Computed values

Formula; Symmetry; System; Method; Remark; Result
CaLa₆Te₈; I4/mmm, tetragonal; neutral Hᵢ defect, supercell size: 30 atoms, reference: pure elements; r2SCAN+SOC; doubtful: it includes the strain energy of another functional's geometry; E_form 0.0 eV
Mo₃S₆Se₂Ti; Pmm2, orthorhombic; neutral v_Mo defect (next to 6 S), supercell size: 24 atoms, reference: pure elements; rVV10; doubtful: the cell, or its vacuum, may be too small for this result; E_form 4.0 eV
PRhTa; P31m, trigonal; neutral v_P defect (3-fold site), 27-atom host supercell; r2SCAN; -; density of states within about 0.4 eV of the Fermi energy 0.621 states/eV per atom
Ca₃Ga₄Mg₂; C2/m, monoclinic; -; r2SCAN; -; "density of states within about 0.2 eV of the Fermi energy 0.418 states/eV per atom; polycrystalline shear modulus in the Voigt-Reuss-Hill approximation 29.04 GPa; Hill Young's modulus E_H 70.87 GPa; Poisson's ratio (Hill) 0.220; v_L (polycrystal) 4.850 km/s; shear sound speed (polycrystalline) 2.905 km/s"